KBe3MnF9 (P-6c2): calculated and measured properties

Lattice constant c: expt.: 9.761 Å (benitoite type, X-ray powder diffraction) | calculated: PBE+U 9.936 Å
Lattice constant a: expt.: 6.661 Å (benitoite type, X-ray powder diffraction) | calculated: PBE+U 6.761 Å